## perovskite CdSnO₃, Ga_{Sn} defect, 1 of 8 replaced
DFT (LDA) results
remark: doubtful
net spin moment of the cell: 0.000 μB
largest spin moment on one atom: 0.000 μB

## AgAsO3 (space group C2/m)
MACE-MPA-0 (machine-learned potential) results
lowest optical phonon at the zone centre (negative if imaginary): 55.87 cm⁻¹

## TaW4Mo5 (space group P4/mmm)
mBEEF results
remark: doubtful: it includes the strain energy of another functional's geometry
energy of formation: -0.06 eV/atom

## Sn₄S₃Se₄Te (space group Pm), V_{S}⁰ defect (site 3 of 3), supercell of 24 atoms
HSE06+D3(BJ) results
calculated widest gap near the Fermi level: 0.383 eV
calculated gap between filled and empty levels: 0.383 eV